orthorhombic Zn8Mg3Y3 (Immm) was studied in r2SCAN, where its average Bader volume per Y atom equals 17.2 Å^3, its average Bader volume per Mg atom equals 10.1 Å^3 and its average Bader volume per Zn atom equals 23.2 Å^3.
rhombohedral Al2Zn7Sr3 (R-3m) was studied in r2SCAN, where its average Bader volume per Sr atom equals 19.4 Å^3, its average Bader volume per Zn atom equals 22.1 Å^3 and its average Bader volume per Al atom equals 16.8 Å^3.
Within r2SCAN, orthorhombic Ag5As (Cmmm) is found to have an average Bader volume per Ag atom of 17.1 Å^3 and an average Bader volume per As atom of 19.8 Å^3.
tetragonal Pt3IrSr2Ge4 (P-4m2) was studied in r2SCAN, where its average Bader volume per Sr atom equals 17.2 Å^3, its average Bader volume per Ir atom equals 22.5 Å^3, its average Bader volume per Pt atom equals 23.8 Å^3 and its average Bader volume per Ge atom equals 16.0 Å^3.
Within r2SCAN, tetragonal W2V2TaSi10 (I4/mmm) is found to have an average Bader volume per Ta atom of 13.7 Å^3, an average Bader volume per V atom of 9.8 Å^3, an average Bader volume per W atom of 15.1 Å^3 and an average Bader volume per Si atom of 13.6 Å^3.
monoclinic Ca5BaTe6 (C2/m) was studied in r2SCAN+rVV10, where its average Bader volume per Ba atom equals 27.2 Å^3, its average Bader volume per Ca atom equals 15.1 Å^3 and its average Bader volume per Te atom equals 50.5 Å^3.
Within r2SCAN, trigonal AuCu7Pt4 (P-3m1) is found to have an average Bader volume per Pt atom of 16.4 Å^3, an average Bader volume per Cu atom of 11.4 Å^3 and an average Bader volume per Au atom of 16.6 Å^3.
Within r2SCAN, tetragonal Rh3Hf2Ca (P4/mmm) is found to have an average Bader volume per Ca atom of 13.6 Å^3, an average Bader volume per Hf atom of 12.9 Å^3 and an average Bader volume per Rh atom of 23.6 Å^3.